DFT results

compound	theory	remark	result
R-3m KTbS2(0001) covered by Fm-3m Au(111), fit 3	r2SCAN+rVV10	-	shortest distance across 3.32 Å; interface dipole 2.99 eV
I-42d AgAlS2(101) covered by Fm-3m CaO(100)	r2SCAN+rVV10	-	work of separation 0.891 J/m²; shortest distance across 1.77 Å; interface dipole -2.43 eV
Ta(110) on LaAlO3(11−20) (rhombohedral perovskite structure)	r2SCAN+rVV10 with HSE06 band edges	-	electron barrier 1.15 eV
Fm-3m Al(100)/P4/nmm TmOI(001) interface	r2SCAN+rVV10 with HSE06 band edges	this method failed a lab check: a barrier's change between two metals on one substrate; 4f levels left out	electron barrier 1.57 eV; hole barrier 2.44 eV
ZnSe0.4375Te0.5625/MgSe on MgSe(001)	HSE06 with spin–orbit coupling	-	electron barrier from the first layer into the second 0.125 eV; hole barrier from the first layer into the second 1.55 eV; theoretical first layer's gap 1.85 eV; theoretical second layer's gap 3.52 eV
1L WSe2/Pt(110)	r2SCAN+rVV10 with HSE06 band edges	this method failed a lab check: a barrier's change between two contacts, against spectra	electron barrier 1.01 eV; hole barrier 0.739 eV
Fd-3m Si(111) covered by P-3m1 ZrSe2(0001)	r2SCAN+rVV10	-	shortest distance across 2.37 Å
P6_3/mmc BaAgSb(10-10) on Fm-3m SrS(100)	r2SCAN+rVV10 with HSE06 band edges	-	valence offset (film less substrate) 2.37 eV; conduction offset (film less substrate) -0.687 eV
Pmmn Ag3Sn(021)/Cm B4C(010) interface	r2SCAN+rVV10 with HSE06 band edges	this method failed a lab check: a barrier's change between two metals on one substrate	electron barrier 2.07 eV; hole barrier 1.71 eV
I4/m Ga2Te5(100) on Fd-3m Ge(111)	r2SCAN+rVV10 with HSE06 band edges	-	valence offset (film less substrate) -0.873 eV; conduction offset (film less substrate) -0.0486 eV
Pnma GeSe(100) on P4_2/mnm SnO2(101)	r2SCAN+rVV10 with HSE06 band edges	-	valence offset (film less substrate) 2.74 eV; conduction offset (film less substrate) 1.21 eV
C2/c VS4(11-1) covered by P4mm BaTiO3(210)	r2SCAN+rVV10	-	work of separation 0.541 J/m²; shortest distance across 1.71 Å